- zircon-type hafnium(IV) silicate, Al–Ti defect pair (AlSi–TiHf), charge +1, spin 1, about C1 symmetry, nucleus: Al with 4 O at 1.69 to 1.80 Å, part of the defect, 1.8 Å from the atom with the most spin: DD-PBE0 on HSE06 geometries quadrupole coupling eQVzz/h of ²⁷Al -14.5 MHz, net spin on the atom (in its Voronoi cell) -0.006 electrons
- RuO4(ads) on clean Pd(111), adsorbed without dissociation, 0.95/nm²: vdW-DF2 (remark: the same calculation in r2SCAN+rVV10 missed its lab check) adsorption energy (negative if bound) -1.78 eV
- amorphous In-Zn mixed oxide with a molar In-to-Zn ratio of 1:2, O atom (bonded to 4 Zn; 3.12 Å from the defect) at an O vacancy (charge 0; the missing O was bonded to 1 In and 2 Zn; nearest metals Zn at 1.6 Å, Zn at 1.6 Å, In at 1.9 Å, Zn at 3.3 Å and Zn at 3.4 Å): HSE06 on r²SCAN geometries (remark: such values missed their lab check; a learned potential made the glass) quadrupole coupling C_Q of ¹⁷O -3.40 MHz
- bare bixbyite In2O3(111), Mo atom (in F5Mo; bonded to 5 F, and to O of the surface) of reacted MoF6 (split into F5MoO (with O from the slab, on In) and F (on In)), coverage 0.56 per nm²: r²SCAN on r²SCAN+rVV10 geometries (remark: other products may be lower; less sure, as electrons probably drifted into a level that the hole pulls down) Bader charge of Mo (with the core hole, counting its charge) 2.69 e, adsorbate's gain of Bader electrons with the core hole (which overstates the charge transfer) 1.01
- reactant complex of the gas-phase abstraction TaH3Cp2 + Br → TaH2Cp2 + HBr, in the doublet electronic state: ωB97X-D3(BJ) entropy at 298 K and 1 bar relative to the separated reactants -102.8 J/(mol K), total Hirshfeld charge on the first reactant's atoms -0.05 e, net spin population on the first reactant's atoms 0.01
- substrate-free Hf0.5Zr0.5O2 film 6 cation layers thick, cut parallel to the (010) plane of the antipolar Pbca crystal, indexed with a = 10.0 Å, b = 5.2 Å, c = 5.1 Å, alternating Hf/Zr layers, coverage of 2 HF per 51 Å² surface cell on each side: PBEsol on r²SCAN+rVV10 geometries (remark: not checked against measurements) surface energy (mean of both faces, relative to the crystal and free HF at 0 K) 0.1 J/m², energy relative to the bulk monoclinic (P21/c) phase and free HF at 0 K 76.3 meV per cation, energy of the crystal that it was cut from relative to the bulk monoclinic (P21/c) phase 40.9 meV per cation
- NiCl2(10-14) + 1 NiCl2 unit, reaction Ni(TMEDA)* + 2 Cl* → NiCl2(TMEDA)(g) (TMEDA = tetramethylethylenediamine) at the added Ni atom (originally bonded to 4 Cl), A = 1.44 nm² per surface cell: ωB97M-V//r²SCAN+rVV10 (remark: not checked against measurements) desorption energy of the etch product 1.99 eV
- clean 2×2-reconstructed AlN(0001) with aluminum adatoms, reaction Al(CH3)3(g) → Al(CH3)2* + CH3* (dissociative adsorption; Al(CH3)2 goes to the Al rest atom and CH3 to the Al adatom) at an adatom and the nearest rest atom (bare Al and bare Al), lateral cell size 1.00 nm²: RPBE//r²SCAN+rVV10 (remark: not checked against measurements) adsorption energy before reaction (negative if bound) -0.87 eV
- perovskite cell of 8 BaZrO3 units with co-substitution of 1 Ba by La and 1 O by N, most stable configuration found, fully relaxed, C2 symmetry, pseudocubic a ≤ b ≤ c, clamped single-domain values at 0 K: r²SCAN+rVV10 with PBEsol's Born charges and ε∞ (remark: not checked against measurements; functionals disagree on whether it's polar) permittivity between fields of ±1 MV/cm (along a) 58.6, polarization induced by 1 MV/cm (along a, in the stiffer sense) 4.96 μC/cm², energy density stored at 1 MV/cm (along a, in the stiffer sense) 2.36 J/cm³, polarization induced by 1 MV/cm (along a, in the softer sense) 5.24 μC/cm², energy density stored at 1 MV/cm (along a, in the softer sense) 2.55 J/cm³
- V_O near the a-Al2O3/a-SiO2 interface, 0.5 Å into the a-Al2O3 from interface 2: TASK (remark: one site in one model; includes a wider rearrangement of the stack; a lower structure may be missing; the same calculation in HSE06 missed its lab check) transition level above valence band of amorphous Al2O3 (+2/0) 3.11 eV
- interstitial O at the coincidence interface of Si-terminated NiSi2(111) with N-terminated TiN(111), one solute atom per 0.88 nm², matched at 7:12 surface cells, rotated by 10.9°, TiN strained by -2.8% and -2.8%: RPBE (remark: not checked against measurements; an idealized interface, with no sites tried inside the TiN) segregation energy from an interstitial site in bulk NiSi2 (negative if bound) (most stable site) -1.65 eV
- β-gallium sesquioxide, Li–vacancy defect pair (LiGa–VO), 3 Ga around the O site (mean 1.91 Å) and 6 O around the Ga site (mean 2.00 Å), M = 1 μ_B for charge -1, 0 μ_B for charge -2, charge -2 in its metastable form: DD-r²SCAN (remark: one charge is never the lowest (negative U); one vibration describes it poorly; the host also self-traps holes; such values missed their lab check) emission width at 0 K (hole capture at charge -2) 0.54 eV
- α-quartz silicon(IV) oxide (P3_221), Hf–F defect pair (Hf_Si–F_i), spin magnetic moments of 1 and 0 μB in charge states 0 and -1, respectively, metastable in charge state -1: HISS + one-dimensional multiphonon theory with HSE06 coupling (remark: from an extrapolated curve; other routes probably dominate; near or past the s-wave limit, so it only shows fast capture; such values missed their lab check badly, and real capture can be far faster) direct multiphonon capture cross-section at 300 K (hole capture at charge -1) 6.6e-14 cm²
- gas-phase conversion of RhF6 to Rh(CH3O)F5 via protonolysis by CH3OH with release of HF: r²SCAN-D4//ωB97X-D3(BJ) (remark: the same calculation in ωB97M-V missed its lab check on activation energies; spin-contaminated; part of the path wasn't followed, so the barrier may be higher) activation enthalpy at 298 K (from separated reactants, doublet path) 101.5 kJ/mol
- NH-terminated TiN(111) (1 ML of NH on the sites of the next N layer), C atom (bonded to 3 H and C; one of 3 alike) of intact adsorbed AlEt3, surface coverage 1.08 nm⁻²: r²SCAN on r²SCAN+rVV10 geometries (remark: an idealized termination; the hole is probably overscreened in this small cell) Bader charge of C (with the core hole, counting its charge) -1.10 e, adsorbate's gain of Bader electrons with the core hole (which overstates the charge transfer) 0.24
- breaking of the Si-N bond by HF2⁻(aq) in SiN_x modeled as the cluster SiF3-NHSi(NH2)3, 3 additional explicit water molecules, 1 M etchant, associative mechanism: r²SCAN-D4/SMD//B3LYP-D4 (remark: this method missed its lab check; the change with temperature is unreliable; another path, with a much lower barrier, may be taken instead; ωB97M-V's Si-N barriers are far below those from measured etch rates) log10 of the Eyring rate per bond in s⁻¹ (80 °C, 1 mol/L of etchant) 7.2